Calculations on the Mg_Al-Si_Al complex in wurtzite AlN in P63mc (charge +1, spin 1/2, about C1 symmetry, nucleus: Al with 4 N at 1.86 to 1.91 Å, 1.91 Å from the atom with the most spin) with HSE (remark: the isotropic part lacks core polarization) yield a principal ²⁷Al hyperfine coupling of smallest magnitude of -24.2 MHz, an aluminum-27 A-tensor principal value ranked second by magnitude of -26.8 MHz and a largest-magnitude principal value of the ²⁷Al hyperfine tensor of -27.7 MHz.
With HSE, we obtain for the F_O-Ge_Al complex in alpha-Al2O3 (charge +1, spin 1/2, about C1 symmetry, nucleus: Al with 6 O at 1.86 to 1.97 Å, 3.55 Å from the atom with the most spin) (remark: this charge is never the stable one; the isotropic part lacks core polarization) a principal ²⁷Al hyperfine coupling of smallest magnitude of 6.74 MHz, an aluminum-27 A-tensor principal value ranked second by magnitude of 7.05 MHz and a largest-magnitude principal value of the ²⁷Al hyperfine tensor of 9.59 MHz.